cubic ZrRhPdAl [F4̄3m] | PET-MAD-S 1.6 (machine-learned potential) | bulk modulus B0 165 GPa
orthorhombic Zn₂HfO₄ [Imma] | HISS | bulk modulus B0 170 GPa
trigonal Hf₃TiCN₃ [P3m1] | PET-OMat-S (machine-learned potential) | bulk modulus B0 235 GPa
Ca2AgInTe4 [I-42m] | PET-MAD-S 1.6+D3(BJ) (machine-learned potential) | bulk modulus B0 35 GPa
B3N2P [I-4m2] | DFT-PBEsol | bulk modulus B0 274 GPa
orthorhombic Ca₂AuNi₂ [Immm] | PET-OMat-S (machine-learned potential) | bulk modulus B0 70 GPa
rhombohedral KReCl₆ [R3̄] | DFT-PBEsol | bulk modulus B0 12 GPa
TaTiPd4Zn2 [Cmmm] | PET-OMat-S (machine-learned potential) | bulk modulus B0 181 GPa
trigonal CsLaMo₂O₈ [P3̄m1] | MACE-MPA-0 (machine-learned potential) | bulk modulus B0 22 GPa
tetragonal ZrRh₂Ni [P4/mmm] | DFT-PBEsol | bulk modulus B0 221 GPa
tetragonal TaIr [I4₁/amd] | PET-OMAD-S (machine-learned potential) | bulk modulus B0 281 GPa
orthorhombic La₂Se₃S [Imm2] | DFT-PBEsol | bulk modulus B0 48 GPa
monoclinic Mg₂BN₂I [C2/c] | MACE-MPA-0 (machine-learned potential) | bulk modulus B0 57 GPa
TaAl [P-6m2] | DFT-r2SCAN | bulk modulus B0 165 GPa
orthorhombic Ge₈SiC [Imm2] | PET-OMAD-S (machine-learned potential) | bulk modulus B0 79 GPa
hexagonal HfRhP [P6̄2m] | DFT-PBEsol | bulk modulus B0 220 GPa